PBEsol gives the band of the antisymmetric Si-C stretch of CH3 bonded to Si (mixed with the rock of CH3 bonded to Si; skeletal bend at Si bonded to two C, N and O; one mode per cell) at the reacting site after the step O-H* + SiMe2(NMe2)2 → O-SiMe2(NMe2)* + HNMe2 on hydroxylated α-cristobalite SiO2(101) (single silanols, 4.9 OH/nm²) (1.6 nm² cell) (remark: not checked against measurements; the product may have lower forms) an IR band intensity per simulation cell (electric field along the surface normal) of 3.8 km/mol.